First-principles data

| compound | space group | method | net magnetization [μ_B/atom] |
|---|---|---|---|
| BeTiN2 | P3m1, trigonal | r2SCANh | 0.00 |